Calculated properties

Task: estimate the r²SCAN+U+rVV10 result for CsCaTiBr6 (C2).
Answer: average spin moment per Ti atom including induced moments 1 μ_B

Q: What does r²SCAN give for tetragonal NSc2Sn2Y2 (I4/mmm, no. 139)?
A: The average spin moment per Y atom including induced moments is 0.22 μ_B and the average spin moment per Sc atom including induced moments is 0.25 μ_B.

Q: What does r²SCAN give for ScHfCu4 (P4/mmm)?
A: The average spin moment per Hf atom including induced moments is 0.25 μ_B.

Task: estimate the r²SCAN result for hexagonal CuGaTi (P-6m2, no. 187).
Answer: average spin moment per Ti atom including induced moments 0.47 μ_B

Task: estimate the r²SCAN result for tetragonal Al2Cr2MnMo (P4mm, no. 99).
Answer: average spin moment per Mn atom including induced moments 1.68 μ_B

Q: What does r²SCAN+rVV10 give for monoclinic CaF6Ir (C2/m, no. 12)?
A: The average spin moment per Ir atom including induced moments is 1 μ_B.

Task: estimate the r²SCAN result for pyrite-type nickel disulfide (Pa-3, no. 205).
Answer: average spin moment per Ni atom including induced moments 1.72 μ_B

Task: estimate the r²SCAN+U+rVV10 result for CoMoTeO6 (P21212).
Answer: average spin moment per Co atom including induced moments 3 μ_B

Task: estimate the r²SCAN+U result for rhombohedral F6In2NaV (R-3m, no. 166).
Answer: average spin moment per V atom including induced moments 2 μ_B

Q: What does r²SCAN+U give for monoclinic BNa3O7PV (P21/m, no. 11)?
A: The average spin moment per V atom including induced moments is 2 μ_B.

Q: What does r²SCAN give for chalcopyrite-type silver iron sulfide?
A: The average spin moment per Fe atom including induced moments is 4.25 μ_B.

Task: estimate the r²SCAN result for YMnCoC2 (I-4m2) (remark: With all its spins parallel, the crystal lies 6.6 meV per spin above this order in r2SCAN, which is far less than in the model. So its spins don't follow the model, and none of these values can be relied on).
Answer: average spin moment per Mn atom including induced moments 0.96 μ_B and average spin moment per Co atom including induced moments 0.21 μ_B

Task: estimate the r²SCAN result for tetragonal Fe2Si2Tb (I4/mmm, no. 139).
Answer: average spin moment per Fe atom including induced moments 2.51 μ_B

Q: What does r²SCAN+U+rVV10 give for monoclinic Mn(SO4)2 (manganese(IV) sulfate) (C2/m, no. 12)?
A: The average spin moment per Mn atom including induced moments is 3 μ_B.

Task: estimate the r²SCAN+U result for rhombohedral CoMgMn3O8 (R-3m, no. 166).
Answer: average spin moment per Co atom including induced moments 3 μ_B and average spin moment per Mn atom including induced moments 3 μ_B

Q: What does r²SCAN+U give for Ba3FeGe5O14 (C2)?
A: The average spin moment per Fe atom including induced moments is 4 μ_B.

Q: What does r²SCAN give for tetragonal CuFeMnO4 (P4122, no. 91)?
A: The average spin moment per Mn atom including induced moments is 2.9 μ_B and the average spin moment per Fe atom including induced moments is 4.9 μ_B.

Task: estimate the r²SCAN result for hexagonal Fe2Hf3In3 (P-62m, no. 189).
Answer: average spin moment per Fe atom including induced moments 1.24 μ_B

Task: estimate the r²SCAN result for Cr6GaAs (R-3) (remark: With all its spins parallel, the crystal lies 110 meV per spin above this order in r2SCAN, which is far less than in the model. So its spins don't follow the model, and none of these values can be relied on).
Answer: average spin moment per Cr atom including induced moments 3.28 μ_B

Q: What does r²SCAN give for rhombohedral F6IrMg (R-3, no. 148)?
A: The average spin moment per Ir atom including induced moments is 1 μ_B.

Q: What does r²SCAN give for T′-lanthanum cuprate (I4/mmm, no. 139) (remark: With all its spins parallel, the crystal lies 41 meV per spin above this order in r2SCAN, which is far less than in the model. So its spins don't follow the model, and none of these values can be relied on)?
A: The average spin moment per Cu atom including induced moments is 0.59 μ_B.

Q: What does r²SCAN+U give for LaTiF6 (Immm)?
A: The average spin moment per Ti atom including induced moments is 1 μ_B.

Q: What does r²SCAN+U give for BaCo2V2O8 (R-3)?
A: The average spin moment per Co atom including induced moments is 3 μ_B.

Task: estimate the r²SCAN+rVV10 result for triclinic FeIn2Se3Te (P1, no. 1).
Answer: average spin moment per Fe atom including induced moments 4 μ_B

Task: estimate the r²SCAN+U result for triclinic Cr2O14P4Ra (P-1, no. 2).
Answer: average spin moment per Cr atom including induced moments 3 μ_B

Task: estimate the r²SCAN result for tetragonal Co2PdZr2 (P4/mbm, no. 127) (remark: With all its spins parallel, the crystal lies 1.7 meV per spin above this order in r2SCAN, which is far less than in the model. So its spins don't follow the model, and none of these values can be relied on).
Answer: average spin moment per Co atom including induced moments 0.70 μ_B

Task: estimate the r²SCAN+U+rVV10 result for monoclinic H2I2Ni (C2/m, no. 12).
Answer: average spin moment per Ni atom including induced moments 2 μ_B

Task: estimate the r²SCAN result for trigonal KO6PtTe (P312, no. 149).
Answer: average spin moment per Pt atom including induced moments 1 μ_B

Q: What does r²SCAN give for hexagonal Ca6FeN5 (P63/mcm, no. 193)?
A: The average spin moment per Fe atom including induced moments is 2.99 μ_B.

Task: estimate the r²SCAN+U+rVV10 result for monoclinic Cl6MnNb (C2/c, no. 15).
Answer: average spin moment per Mn atom including induced moments 5 μ_B and average spin moment per Nb atom including induced moments 1 μ_B

Q: What does r²SCAN+U give for MgFeGeO4 (Imma)?
A: The average spin moment per Fe atom including induced moments is 4 μ_B.

Q: What does r²SCAN+U+rVV10 give for Pb5Cu2(CO3)(SO4)3(OH)6 (Pmn21)?
A: The average spin moment per Cu atom including induced moments is 1 μ_B.